CdI₆Mg₂ (No. 12) by vdW-DF-C09 (remark: without LO-TO splitting) -> top zone-centre optical mode 251 1/cm
Rh2CdCu3 (Cmmm) by DFT-r2SCAN (remark: without LO-TO splitting) -> top zone-centre optical mode 235 1/cm